1. TiN(100) (clean surface), surface Ti atom (bonded to 5 N, and to I of the adsorbate; level with the adsorbate-free surface's top heavy atom; one of 4 alike) beside intact adsorbed SiI4, surface coverage 0.86 nm⁻²: r2SCAN+rVV10 (remark: partly dissociated, with a bond stretched by over 18%; at best metastable, as a reacted form is lower) shortest Ti–N bond length 2.11 Å, longest Ti–N bond length 2.13 Å, length of the Ti-I bond to the adsorbed species 2.85 Å